{"compound": "ordered Ta0.5Nb0.5Ru", "space_group": "P4/mmm", "method": "GGA-PBEsol", "elastic stiffness coefficient c13 [GPa]": 197.5, "elastic stiffness coefficient c33 [GPa]": 353.0, "elastic stiffness coefficient c44 [GPa]": 79.52, "Poisson's ratio νH in the Hill approximation": 0.345, "longitudinal sound speed in the polycrystalline material [km s⁻¹]": 5.423, "shear sound speed (polycrystalline) [km s⁻¹]": 2.636}
{"compound": "BaAgIn2Ge", "space_group": "Imm2", "system": "on the lattice of BaMgIn2Ge", "method": "r²SCAN", "N(E) within ~0.2 eV of EF [states/eV per atom]": 0.299, "intraband plasma frequency ωp (isotropic average) [eV]": 3.735, "ρ × λ (directional average) [10⁻¹⁶ Ω m²]": 26.19}
{"compound": "In3TaS4", "space_group": "I-43m", "method": "r²SCAN", "ρ_calc [g/cm3]": 4.866, "mean nearest-neighbour (NN) spacing [angstrom]": 2.591, "cell length a [angstrom]": 7.641, "average In-site bond length (4 nearest neighbors) [angstrom]": 3.120}
{"compound": "GeZr3C3Sn", "space_group": "Amm2", "system": "on the lattice of GeTa3C3Sn", "method": "OFR2", "N(E) within ~0.2 eV of EF [states/eV per atom]": 0.301}